Simulation summary

strained cells' levels (r2SCAN, without spin-orbit coupling) predicts that tetragonal VAu2CuTe4 [P-42m] (temperature: 600, bands: hse06, carriers: holes, doping: 19) has a DP constant for holes of 1.2 eV.
r2SCAN predicts that hexagonal TcSi2 [P6_222] has a total magnetic moment per atom of 0.00 μ_B/atom.
r2SCAN+U gives orthorhombic USr2LiO4N [Cmme] an elastic shear modulus of 18 GPa and a Young's modulus of 51 GPa.
r2SCAN with independent particles and HSE06's gap, at 589 nm gives monoclinic Mg3Te2Se2 [P2_1/c] (gap: HSE06, wavelength: 589, thickness: 500) a n at 589 nm (for ħω < direct Eg) of 2.58 and a refractive-index anisotropy Δn at 589 nm (when below the direct energy gap) of 0.212.
r2SCAN gives thiospinel CuTi2S4 [Fd-3m] a largest local moment of 0.31 μB, a μ0M of 0.07 T, a magnitude of the spin polarisation P at the Fermi energy of 55 % and a ferromagnetic stabilization energy relative to the lowest competing magnetic order of 7 meV per magnetic atom.
r2SCAN+rVV10 predicts that orthorhombic SnSr3I2 [Fddd] has an elastic shear modulus of 13 GPa and a Young's modulus of 32 GPa.
r2SCAN+rVV10 predicts that trigonal AlCdMgBiTe2 [P3m1] has a cell volume per atom of 33.2 Å3/atom.
HSE06 gives rocksalt cadmium sulfide [Fm-3m] a formation energy of -0.64 eV/atom. Experimentally, CdS (P63mc) has a formation enthalpy of -144 kJ/mol (298 K).
r2SCAN predicts that AlB2-type yttrium diboride has a calculated density of 5.04 g/cc, a formation energy with respect to competing phases of -5 meV atom⁻¹, an E_coh per atom of 6.13 eV/atom and a density of states at the Fermi level of 0.28 per eV per atom. In experiments on it, the density is 5.05 g/cm³ (AlB2 type, calculated from the unit cell).
r2SCAN gives a (310)-oriented surface of orthorhombic WTiYO5N [Pna2_1] a surface energy per unit area of 0.99 J m⁻².
r2SCAN predicts that tetragonal Bi3Rh2CoHf3 [I-4m2] has a total magnetic moment per atom of 0.00 μ_B/atom.
r2SCAN+rVV10 gives tetragonal SnGa2Te [I-42d] an elastic shear modulus of 27 GPa and a Young's modulus of 67 GPa.